Computed values

[r²SCAN] monoclinic Ca2IrGaO6 in C2/m, no. 12: net magnetic moment μ = 0.2 Bohr magnetons per atom
[HSE] hexagonal Sc2Fe3Al in P6_3/mmc, no. 194: net magnetic moment μ = 0.9 Bohr magnetons per atom
[HSE12] tetragonal vanadium(III) oxyfluoride in P4_12_12, no. 92: net magnetic moment μ = 0.7 Bohr magnetons per atom
[HSE] tetragonal Fe3Pt2Ni in P4/mmm, no. 123: net magnetic moment μ = 1.9 Bohr magnetons per atom